Computed values

bare Mo(110), reaction [C5H7O2]* + Mo(C6H6)2 → [C5H7O2]Mo(C6H6)* + C6H6 at a full inhibitor layer of acetylacetone (enol) (bound by Hacac → C5H7O2* + ½ H2; 3.3 per nm²), less one molecule per cell,, 1.54 nm² cell / rev-vdW-DF2//r2SCAN+rVV10 (remark: not checked against measurements; from a constrained structure, not a true saddle; the constraint may raise the top) / E$_{TS}$ − E$_{IS}$, with the adsorbed state as initial state (IS): 2.71 eV
zirconium disilicide (No. 63), Si$_{\mathrm{Zr}}$ / r2SCAN + dilute-defect thermodynamics (remark: not checked against measurements) / apparent activation energy of defect formation at 300 °C in the perfectly stoichiometric compound: 1.81 eV / effective formation energy at 300 °C with 0.2 at.% excess Si: 0.15 eV / effective formation energy at 300 °C with 0.2 at.% excess Zr: 5.10 eV
anion dissociation (TiOI⁻ → TiI⁻ + O, gas phase) / ωB97M-V//ωB97X-D3(BJ) (remark: not checked against measurements) / dissociation energy (T = 0 K): 7.17 eV
dissociation of adsorbed C$_{2}$H$_{5}$ into adsorbed C$_{2}$H$_{4}$ and H on W(110) / optB88-vdW//rev-vdW-DF2 (remark: the same calculation in rev-vdW-DF2 missed its lab check) / activation energy from the adsorbed reactant: 0.31 eV
carbon–barium neutral-atom pair in isolation, lowest state found, impact parameter b = 0, vs. E$_{cm}$ / scalar-relativistic LDA (remark: not checked against measurements) / classical turning point at 1 eV: 1.537 Å / classical turning point at 3 eV: 1.467 Å / classical turning point at 10 eV: 1.321 Å / classical turning point at 30 eV: 1.134 Å / classical turning point at 100 eV: 0.891 Å / classical turning point at 300 eV: 0.654 Å
fluorinated rutile TiO2(110), with 5.2 terminal F and 5.2 bridging F per nm², etch step *TiF + *O + HF(g) + HF(g) → *TiF-F + *O-H + HF(g) (HF splitting its H-F bond over TiF and O, with a second HF as the proton's relay), 1.15 nm² cell / transition-state theory on rev-vdW-DF2//r2SCAN+rVV10 (remark: not checked against measurements; sensitive to the slab's thickness; the products lie above the transition state; the surface is metastable, as it has a lower form) / log10 of the surface reaction rate constant in s⁻¹ at 25 °C, from the adsorbed state: -8.1 / log10 of the surface reaction rate constant in s⁻¹ at 250 °C, from the adsorbed state: -0.1 / log10 of the surface reaction rate constant in s⁻¹ at 600 °C, from the adsorbed state: 4.0
a shorted capacitor of wurtzite ZnO (0001) between Ir(111) electrodes, 8 cation planes thick, fcc Ir strained to fit the film, abrupt single-domain model / RPBE on r2SCAN+rVV10 geometries (remark: the same calculation in r2SCAN+rVV10 missed its lab check; carriers spilled into the film in r2SCAN+rVV10, so barriers and fields reflect a pinned band edge, not the interface; includes any change in the interface's bonding) / Φ$_{n}$(P away from electrode) − Φ$_{n}$(P toward electrode): -0.86 eV
monoclinic hafnia, B$_{\mathrm{i}}$, charge 0, spin 1/2, about C1 symmetry, nucleus: O with 1 B at 1.50 Å and 3 Hf at 2.11 to 2.35 Å, 1.5 Å from the atom with the most spin / DD-PBE0 on HSE06 geometries (remark: this charge is never the stable one; the sign means little, as η is near 1) / e²qQ/h for ¹⁷O: -3.57 MHz